Computed values

Ir(CO)⁺ + N$_{2}$ + 2e⁻ channel in electron ionization of gas-phase Ir(CO)(N$_{2}$) by CCSD(T)//ωB97X-D3(BJ) (remark: not checked against measurements) -> thermochemical threshold at 0 K 9.72 eV